Computed values

We ran PBEsol on HSE06 geometries on a defect pair of the vacancy and hydrogen in an interstitial position (Vac$_{Ge}$–H$_{i}$) in germanium (at the measured lattice, charge -2, spin 1/2, about Cs symmetry, nucleus: Ge with 4 Ge at 2.45 to 2.46 Å, 4.31 Å from the atom with the most spin, mean of 2 alike) (remark: probably depends on the cell's size; sensitive to the k-mesh; the isotropic part lacks core polarization) and found that its isotropic ⁷³Ge hyperfine coupling a is -3.58 MHz and its axial ⁷³Ge hyperfine coupling b (A∥ = a + 2b) is -0.94 MHz.